First-principles data

When Cu1 Hf1 In1 [Immm, #71] is calculated with r2SCAN+SOC (remark: doubtful: it includes the strain energy of another functional's geometry), the formation energy is -0.2 eV/atom. When Br6 Ga2 Pb1 [R3, #146] is calculated with HSE06+D3, the volume is 36 Å³/atom. We ran DFT-HSE06 on Cd1 Pb2 Se6 Sn3 [C2/m, #12] and found that its volume is 28 Å³/atom. We ran SCAN+rVV10 on Pd5Pb [R32] and found that its formation energy is -0.2 eV/atom. When Au1 I2 Rb3 [Immm, #71] is calculated with HSE03, the electron effective mass is 0.71 m_e. When Ag1 Ca1 La1 Mg1 [P4mm, #99] is calculated with DFT-r2SCAN (remark: doubtful), the mean Fermi velocity is 3.391 10⁵ m/s. We ran DFT-r2SCAN on hexagonal diamond silicon [P6₃/mmc, #194] ((0001)-plane biaxial strain: -0.75%) and found that its strain normal to the (0001) plane is 0.240 %. We ran DFT-r2SCAN on anti-ReO3 copper(I) nitride (uniaxially strained by +3% along [111], zero transverse strain) and found that its energy relative to the unstrained cell is 5.676 meV/atom and its uniaxial stress, positive in tension is 4.369 GPa.